r2SCAN gives N3 Nb2 Ta1 (R32) a bulk modulus of 341 GPa.